Calculated properties

formula	symmetry	case	method	volume [A^3/atom]
In2 N6 W3	P63/mcm, No. 193	spin-unpolarized	r2SCAN	11.4
Mg1 S4 Sm2	Fd-3m, No. 227	-	r2SCAN	26.0